Computed values

Compound, Symmetry, Theory, Lattice parameter a [Å], Cell length b [Å], Unit cell dimension c [Å], Crystallographic density D_x [g/cm³], Average nearest-neighbor distance [Å], Conventional unit-cell parameter β [°]
Br6SnZr, C2/m, HSE06+D3, 6.985, 11.95, 6.917, 4.145, 2.664, 106.9